First-principles data

When Zr3Fe20B6 (space group Fm-3m) is calculated with r2SCAN, the ΔEf is -0.19 eV atom⁻¹.
We ran r2SCAN on intermetallic MgTiRhIn (space group #99) and found that its In NQCC (absolute value) is 5.97 MHz and its highest-frequency In NQR line is 0.996 MHz.
When Cu(BF4)2 (space group #12) is calculated with HSE06, the calculated direct gap Eg^dir is 4.65 eV.
When rutile VO2 is calculated with r2SCAN+U, the n(V 3d) per atom summed over filled states is 2.9, the normalized first moment of the occupied V 3d projected density of states about the VBM is -3.47 eV, the n(O 2p) per atom summed over filled states is 4.9 and the normalized first moment of the occupied O 2p projected density of states about the VBM is -3.85 eV.
We ran r2SCAN+rVV10 shifted to the HSE06 gap on Sr3GaSb3 (strontium gallium antimonide) (space group #14) and found that its RI (long-wavelength limit) is 3.21, its electronic contribution to the dielectric constant is 10.3, its optical constant n at 589 nm is 4.07, its Δn (long-wavelength limit) is 0.038, its birefringence at 589 nm is 0.158 and its direct absorption onset at α = 1 μm⁻¹ is 1.28 eV.
We ran r2SCAN on LiAgF5 (lithium silver fluoride) (space group #82) and found that its reflectivity (450 nm) is 37 %, its reflectivity (550 nm) is 41 %, its reflectivity (633 nm) is 42 % and its reflectivity (650 nm) is 41 %.
We ran r2SCAN+U on Ca2HfMoO6 (calcium hafnium molybdenum oxide) (space group #14) and found that its a-axis hole effective mass is 1.8 m_0 and its hole effective mass along [010] is 11 m_0.
We ran r2SCAN on intermetallic MoNi9Zn2 (space group #123) and found that its mean atoms-in-molecules (AIM) charge on Mo is 0.80 e, its mean atoms-in-molecules (AIM) charge on Ni is -0.16 e and its mean atoms-in-molecules (AIM) charge on Zn is 0.31 e.